We ran LAK on r²SCAN geometries on an O atom (bonded to 1 Ga and 2 Zn at 1.79 to 2.06 Å) in a-Ga-Zn-O (cation ratio Ga:Zn = 1:1) (defect-free, quenched sample 5) (remark: such values missed their lab check; a learned potential made the glass) and found that its ¹⁷O quadrupolar coupling constant C_Q is -4.31 MHz.
We ran ωB97M-V//r²SCAN+rVV10 on the etch step (*Ge)3Ge(NH2) + HCl(g) → (*Ge)2GeCl(NH2) + *GeH (HCl breaking the Ge-Ge back bond) on Ge(111) terminated with one H per outermost Ge atom (1.25 nm² cell) (remark: r2SCAN+rVV10 missed its lab check on barriers; a higher saddle may lie on the way) and found that its barrier height measured from the adsorbed state is 2.16 eV, its ΔE<sub>TS</sub> (relative to the separated reactants) is 1.53 eV and its reverse barrier is 1.29 eV.
We ran PBEsol on rescaled r²SCAN geometries on an additional O atom in a-W<sub>50</sub>Si<sub>20</sub>N<sub>30</sub> (in one cell, at the highest saddle of the easiest endless path, with nearby atoms Si 1.69, Si 1.99, W 2.04, W 2.46 Å away, without zero-point energy) (remark: not checked against measurements; for H in metallic glasses such barriers are mostly above the measured ones; a learned potential made the glass) and found that its overall activation barrier per atom for permeation from triplet O<sub>2</sub> in the gas phase is -0.41 eV and its activation energy for diffusion is 2.61 eV.
We ran DD-r²SCAN on Se on O's site in β-Ga2O3 in C2/m (on the O site with 4 Ga neighbours at a mean 2.01 Å, net spin 0 μB at charge +4 and 1 μB at charge +3, in a metastable form at charge +3) (remark: it has rearranged away from the named sites; one charge is never the lowest (negative U); an unsure charge correction) and found that its (4+/3+) charge transition level above the VBM is 2.93 eV and its (4+/3+) charge transition level below the CBM is 2.61 eV.
When Si(CH<sub>3</sub>)<sub>2</sub>(N(CH<sub>3</sub>)<sub>2</sub>)(NH<sub>2</sub>) + NH<sub>3</sub> → Si(CH<sub>3</sub>)(N(CH<sub>3</sub>)<sub>2</sub>)(NH<sub>2</sub>)<sub>2</sub> + CH<sub>4</sub> (gas phase) is calculated with ωB97X-D3(BJ), the reaction entropy ΔS<sub>r</sub> (298 K, 1 bar) is -14.7 J/(mol K) and the zero-point energy correction to the reaction enthalpy is 1.2 kJ mol⁻¹.
When a H–Sc defect pair (H<sub>i</sub>–Sc<sub>Hf</sub>) in baddeleyite-type HfO<sub>2</sub> (charge -1, spin 1/2, about C1 symmetry, nucleus: O with 4 Hf at 2.11 to 2.28 Å, 2.19 Å from the atom with the most spin) is calculated with HSE06 (remark: this charge is never the stable one), the ¹⁷O isotropic hyperfine coupling constant is -9.47 MHz, the anisotropic part b of the ¹⁷O hyperfine interaction (A∥ = a<sub>iso</sub> + 2b) is -7.60 MHz, the ¹⁷O quadrupole coupling constant is -0.55 MHz, the asymmetry parameter of the electric-field-gradient (EFG) tensor is 0.45, the Voronoi atomic spin population ρ is 0.079 electrons and the l = 0 projected spin population in the atom's PAW sphere is 0.001 electrons.
We ran r²SCAN+rVV10//rev-vdW-DF2 on CH3CHOH adsorbed on Ru(0001) precovered with 1.3 dmbd per nm² (1.59 nm² cell, dmbd: 2,3-dimethylbutadiene) (remark: the same calculation in rev-vdW-DF2 missed its lab check on clean surfaces) and found that its formation energy E<sub>f</sub> with respect to gaseous CH<sub>4</sub>, H<sub>2</sub>O and H<sub>2</sub> is 1.38 eV.
When the reaction SiN(CH3)2* → N(CH3)2* + Si* on Ru/Si-terminated CsCl-type RuSi(110) precovered with 6.2 C per nm² (0.97 nm² cell) is calculated with RPBE//rev-vdW-DF2 (remark: the saddle has no imaginary mode on a rigid slab; the surface itself rearranges; the layer rearranges into a higher form than its reference, and a lower one may exist; may include a further rebuilding of the surface; the barrier may be too low, as DFT didn't follow the whole path; the saddle is mainly another motion than the bond's breaking), the transition-state energy relative to that on the clean surface, both referenced to the gas phase is 0.11 eV.
When an O atom (bonded to 4 Ga at 1.90 to 2.19 Å; 4.8 Å from the defect's centre; 3.5 Å into the β-Ga2O3 from the interface) at an O vacancy (charge +2; 3.1 Å into the β-Ga2O3 from the interface) in a stack of a-Al<sub>2</sub>O<sub>3</sub>/β-Ga<sub>2</sub>O<sub>3</sub>(-201) is calculated with r²SCAN ΔSCF on HSE06 geometries (remark: atoms' shifts narrowly missed their lab check; one small model of the interface; the glass has partly ordered), the O 1s binding energy shift with respect to the same atom without the defect is 0.58 eV.
When Ru replacing Sn (Ru<sub>Sn</sub>) in cassiterite (SnO<sub>2</sub>) (charge +1, spin 3/2, about D2h symmetry, nucleus: O with 3 Sn at 2.04 to 2.08 Å, 3.79 Å from the atom with the most spin, mean of 4 alike) is calculated with DD-PBE0 on HSE06 geometries, the ¹⁷O isotropic hyperfine coupling constant is -2.41 MHz, the anisotropic part b of the ¹⁷O hyperfine interaction (A∥ = a<sub>iso</sub> + 2b) is -0.58 MHz, the ¹⁷O quadrupole coupling constant is 6.72 MHz and the Voronoi atomic spin population ρ is 0.013 electrons.
When a Ga atom (neighbours O at 1.82, 1.85, 1.85 and 1.95 Å; nearest metal In at 3.05 Å) in In-Ga-Zn oxide (amorphous, 1:3:6 metal atomic ratio) (defect-free, quenched sample 8) is calculated with r2SCAN (remark: not checked against measurements; a learned potential made the glass), the initial-state contribution to the Ga 1s binding energy shift from the average over Ga atoms in the defect-free film is 0.19 eV.
When an O atom (bonded to 1 In and 2 Ga; 3.76 Å from the defect) at an O vacancy holding one H (charge -1; as H on metal; the missing O was bonded to 1 In and 2 Ga; nearest metals Ga at 1.3 Å, Ga at 1.8 Å, In at 2.4 Å, Ga at 3.1 Å and Ga at 3.6 Å) in a-In-Ga-O (cation ratio In:Ga = 1:5) is calculated with LAK on r²SCAN geometries (remark: such values missed their lab check; a learned potential made the glass; the structure isn't a minimum in HSE06; it may ionize in a larger cell; metals trap two of the electrons, and in HSE06 such forms are almost never as stable as charge +1), the ¹⁷O quadrupolar coupling constant C_Q is 4.22 MHz.
We ran PBEsol on a single B adatom on W(100) (remark: not checked against measurements) and found that its adatom binding energy relative to the free atom (negative = bound) is -8.216 eV.
We ran r²SCAN+rVV10 on the ligand transfer F* + SiBr(CH3)3 → Br* + SiF(CH3)3, which hands Br to a top Zn atom (originally bonded to 4 F and 1 O) on fluorinated wurtzite ZnO(10-10), with 11.9 F per nm² (1.34 nm² cell) (remark: the surface is metastable, as it has a lower form) and found that its product-state length of the new Br-Zn bond is 2.42 Å.
We ran rev-vdW-DF2 on cyclo[CH(SiI<sub>3</sub>)CHCHCHCH]_ads → cyclo[CH(SiI<sub>2</sub>)CHCHCHCH]_ads + I_ads at the Co/Si-terminated CoSi<sub>2</sub>(110) surface (remark: this method missed its lab check; DFT didn't follow the whole path) and found that its activation energy from the adsorbed reactant is 0.47 eV and its transition-state energy relative to the gas-phase reactant is -1.29 eV.
We ran LAK on r²SCAN geometries on a Zn atom (bonded to 4 O; to 3 O without the defect; 3.27 Å from the defect) at interstitial H (charge -1; as a hydroxyl; nearest metals Zn at 2.2 Å, In at 2.4 Å, In at 2.6 Å, Zn at 2.7 Å and Zn at 2.8 Å) in In-Ga-Zn oxide (amorphous, 2:1:3 metal atomic ratio) (remark: such values missed their lab check; a learned potential made the glass; it may ionize in a larger cell; metals trap two of the electrons, and in HSE06 such forms are almost never as stable as charge +1) and found that its ⁶⁷Zn quadrupolar coupling constant C_Q is 30.6 MHz.
We ran DD-r²SCAN on Si replacing Y (Si<sub>Y</sub>) in cubic Y<sub>2</sub>O<sub>3</sub> (on the Y site with 6 O neighbours at a mean 2.28 Å, net spin 1 μB at charge +2 and 0 μB at charge +1) (remark: such values missed their lab check) and found that its vertical emission energy for recombination of a conduction band electron with the defect in charge state +2 is 3.97 eV and its vertical excitation energy from the defect level to the CBM, initial charge state +1 is 6.68 eV.
When the gas-phase protolysis WHCp2I + HI → WCp2I2 + H2 is calculated with ωB97M-V//ωB97X-D3(BJ) (remark: this method missed its lab check on transition metals' reaction enthalpies), the ΔH<sub>rxn</sub> at 298 K is -52.9 kJ mol⁻¹, the Gibbs free energy of the products relative to the reactants at 100 °C and 1 bar is -38.8 kJ mol⁻¹, the Gibbs free energy of the products relative to the reactants at 200 °C and 1 bar is -35.0 kJ mol⁻¹, the Gibbs free energy of the products relative to the reactants at 300 °C and 1 bar is -31.4 kJ mol⁻¹ and the Gibbs free energy of the products relative to the reactants at 400 °C and 1 bar is -27.9 kJ mol⁻¹.
We ran HSE06 on r²SCAN geometries on a Ga atom (with a share of the trapped electrons; neighbours O at 1.88, 1.91 and 1.98 Å; nearest metal In at 2.63 Å; 1.59 Å from the defect) at an O vacancy holding one H (charge -1; as H on metal; the missing O was bonded to 2 In, 1 Ga and 1 Zn; nearest metals Ga at 1.6 Å, In at 2.1 Å, In at 2.2 Å, Zn at 2.9 Å and Zn at 3.0 Å) in In-Ga-Zn oxide (amorphous, 3:2:1 metal atomic ratio) (remark: such values missed their lab check; a learned potential made the glass; it may ionize in a larger cell; metals trap two of the electrons, and in HSE06 such forms are almost never as stable as charge +1) and found that its ⁷¹Ga QCC (C_Q) is 19.9 MHz and its EFG tensor asymmetry is 0.75.
When He<sub>i</sub> migration in MoN in Pnma (in the fastest direction, along [010]) is calculated with r²SCAN+rVV10 + harmonic transition-state theory on rescaled r²SCAN geometries and vibrations (remark: not checked against measurements; most of the impurity would be trapped at vacancies, so a measured diffusivity would be lower), the common logarithm of the diffusion constant in m² s⁻¹ at 100 °C is -20.6, the common logarithm of the diffusion constant in m² s⁻¹ at 400 °C is -14.3, the common logarithm of the diffusion constant in m² s⁻¹ at 800 °C is -11.4, the apparent activation energy of the diffusion coefficient at 400 °C is 1.05 eV and the log₁₀[D₀/(m² s⁻¹)] at 400 °C is -6.4.
When a surface O atom (bonded to H and Si, and to Ga of the adsorbate; donating an H bond to N; 0.9 Å below the adsorbate-free surface's top heavy atom) beside intact adsorbed GaMe3 on amorphous Si<sub>2</sub>N<sub>2</sub>O surface bearing 1.7 NH<sub>2</sub>, 3.4 OH and 3.4 NH nm⁻² (coverage 0.85 per nm²) is calculated with r²SCAN on r²SCAN+rVV10 geometries (remark: one small patch, and a learned potential made the glass; the surface is metastable, as it has a lower form), the ground-state Bader charge of O is -1.47 e and the Bader charge of O with the core hole (hole charge included) is -0.92 e.
When In on Si's site next to interstitial Cr in diamond cubic Si in Fd-3m (charge +1, spin 2, about Cs symmetry, nucleus: Cr with 9 Si at 2.52 to 2.85 Å and 1 In at 2.61 Å, part of the defect and with the most spin) is calculated with PBEsol on HSE06 geometries (remark: not checked against measurements), the nuclear quadrupole coupling e²qQ/h of ⁵³Cr is 8.18 MHz.
We ran HSE06 on a substitutional H on an O site in amorphous indium magnesium oxide (In/Mg = 5/1) (remark: a learned potential made the glass; not checked against measurements) and found that its standard deviation among sites of the energy per H to fill the vacancy from gaseous H<sub>2</sub>, empty vacancy at q = 0, filled vacancy at q = +1, Fermi level at the conduction band edge is 0.24 eV and its standard deviation among sites of the energy per H to fill the vacancy from gaseous H<sub>2</sub>, empty vacancy at q = +2, filled vacancy at q = +1, Fermi level at the conduction band edge is 0.47 eV.
We ran r2SCAN on ZrO<sub>2</sub> in P2<sub>1</sub>/c (baddeleyite structure, axes a < b < c, β = 99°, in tension along [001], other stresses relaxed) and found that its volumetric strain at a tensile strain of 8.1% is 4.4 %.
We ran rev-vdW-DF2 on Rh(CF<sub>3</sub>C(O)CC(CF<sub>3</sub>)O)(CO)<sub>2</sub>(ads) on Rh(100) and found that its shortest Rh-Rh bond length at the adsorbate/surface interface is 2.58 Å, its minimum bond length from adsorbed-species carbon to surface rhodium is 2.01 Å, its minimum bond length from adsorbed-species oxygen to surface rhodium is 2.07 Å, its longest intra-adsorbate Rh-C bond length is 2.04 Å, its longest intra-adsorbate C-O bond length is 1.35 Å and its Rh–O bond length in the adsorbate is 2.15 Å.
We ran r²SCAN+rVV10 on rock salt Zn0.67Mg0.33O with Si on 2.08% of the cation sites and compensating vacancies on 2.08% of the cation sites (stress-free, one quasi-random Zn30Mg16SiO48 cell) and found that its effective CN of Zn is 5.9, its average first-shell bond length of Zn is 2.120 Å, its effective CN of Mg is 5.9, its average first-shell bond length of Mg is 2.097 Å, its effective CN of Si is 5.8 and its average first-shell bond length of Si is 1.826 Å.
We ran binary-encounter-Bethe (BEB) theory on G0W0 levels//ωB97X-D3(BJ) on gaseous Hf(SH) (name: (sulfanyl)hafnium) (remark: not checked against measurements) and found that its total electron impact ionisation cross-section at 8 eV is 0.694 Å², its total electron impact ionisation cross-section at 10 eV is 1.96 Å², its total electron impact ionisation cross-section at 12 eV is 3.44 Å², its total electron impact ionisation cross-section at 15 eV is 5.50 Å², its total electron impact ionisation cross-section at 20 eV is 7.99 Å² and its total electron impact ionisation cross-section at 30 eV is 10.5 Å².
We ran r²SCAN on HSE06 geometries on C on O's site next to interstitial Na in α-quartz SiO2 in P3221 (charge 0, spin 1/2, about C1 symmetry, nucleus: C with 3 Si at 1.82 to 1.85 Å, part of the defect and with the most spin) and found that its Voronoi atomic spin population ρ is 0.814 electrons.
When the reaction SiH4* + Cl* → SiH3* + HCl* on Si-terminated TaSi2(10-12) precovered with 9.2 Cl per nm² (1.53 nm² cell) is calculated with r²SCAN+rVV10//rev-vdW-DF2 (remark: the same calculation in rev-vdW-DF2 missed its lab check on clean surfaces' barriers; the surface itself rearranges; an adsorbed state may be short-lived; the layer rearranges into a higher form than its reference, and a lower one may exist; the layer has a lower arrangement that the search missed; the barrier may be too high, as the path starts above the reactants' lowest state; may include a further rebuilding of the surface; the layer is metastable; only an estimate, as no saddle converged), the reaction barrier referenced to the separately adsorbed reactants is 3.60 eV.
We ran rev-vdW-DF2 on the reaction Ni(CH2CHCH2)(Cp)* → Ni(CH2CHCH2)* + (Cp)* on Al-terminated NiAl(100) (remark: this method puts whole depositions too far uphill) and found that its reaction energy with each species adsorbed separately is -1.24 eV.
We ran r2SCAN on copper at the coincidence-lattice interface between Ir(111) and the N-terminated (000-1) face of wurtzite-structure AlN (most stable interstitial site, one solute atom per 0.77 nm², matched at 4:3 surface cells, rotated by 30°, AlN strained by 1% and 1%) (remark: not checked against measurements; an idealized interface, with no sites tried inside the AlN) and found that its ΔE<sub>seg</sub> (bulk Ir substitutional reference, negative = exothermic segregation) is -0.55 eV.
When hafnium- and carbon-doped cubic rocksalt Al<sub>0.67</sub>Sc<sub>0.33</sub>N (2.08% of cation sites and 2.08% of anion sites, respectively) (stress-free, one quasi-random Al31Sc16HfCN47 cell) is calculated with r2SCAN (remark: the same calculation in r2SCAN+rVV10 missed its lab check), the energy relative to the wurtzite phase is 141.9 meV per formula unit.